DFT results

[r2SCAN+rVV10] PtHg7As16 (space group P-1): shear modulus = 13 GPa, tensile modulus = 36 GPa
[the study of a defect (r2SCAN+rVV10, against HSE06's band edges)] Ca4Bi2O (space group I4/mmm), Cu on Ca's site: formation energy of the defect with the Fermi level at mid-gap, under growth conditions that favour it = 1.14 eV
[r²SCAN] Pd7Au5 (space group C2/m): crystal density = 14.95 g/cm3, energy above the convex hull of competing phases = 36 meV/atom, cohesive energy per atom = 3.87 eV/atom, total density of states (TDOS) at EF = 1.00 per eV per atom
[RPBE] Co2B (space group I4/mcm), (211) facet: Ead of O using RPBE = -0.36 eV
[HSE06] CdZnSn2Sb4 (space group I-4): calculated min. direct gap = 0.36 eV, calculated band-gap energy (incl. SOC) = 0.10 eV
[r²SCAN] BiGaO2 (space group P6_3/mmc): crystal density = 8.91 g/cm3, energy above the convex hull of competing phases = 211 meV/atom, cohesive energy per atom = 4.07 eV/atom, total density of states (TDOS) at EF = 0.13 per eV per atom
[r²SCAN] HfNi6Si4 (space group R-3m), (11-23) facet: work function = 4.67 eV
[r2SCAN+rVV10] CoSb3 (space group Im-3), no spin: calculated min. direct gap = 0.48 eV [experiment: CoSb3 (skutterudite, Im-3): band gap 0.2 eV (approximate)]